{"formula": "Sm on GaSb(001)", "xc": "r2SCAN meta-GGA", "specific interface energy γi [J m-2]": -3.09}
{"formula": "α-Ga2O3(11-20) with a ScP overlayer", "xc": "r²SCAN with HSE06 band edges", "remark": "this method failed its lab check", "Schottky barrier to the conduction band [eV]": 0.54, "Schottky barrier to the valence band [eV]": 4.08}
{"formula": "O-terminated diamond(111) with a VCoSi overlayer", "xc": "r²SCAN with HSE06 band edges", "remark": "this method failed its lab check", "Schottky barrier to the conduction band [eV]": 2.59, "Schottky barrier to the valence band [eV]": 2.70}
{"formula": "orthorhombic Nb5B6(010) on trigonal Li2ZrF6(10-11)", "xc": "r²SCAN+rVV10 with HSE06 band edges", "remark": "this method failed a lab check: a barrier's change between two metals on one substrate", "Schottky barrier to the conduction band [eV]": 1.51, "Schottky barrier to the valence band [eV]": 7.48}